DFT results

Crystal & Symmetry & Functional & Calculated smallest direct gap [eV] \\
\hline
CdZnS2 & P3m1 & LDA & 1.028 \\